| crystal | symmetry | method | remark | ΔE_mix vs. P21/c Li2SO4 and P21/c Li2SeO4 [meV atom⁻¹] |
|---|---|---|---|---|
| Li8SeS3O16 | P1 | r2SCAN+rVV10 | doubtful: it includes the strain energy of another functional's geometry | 1.883 |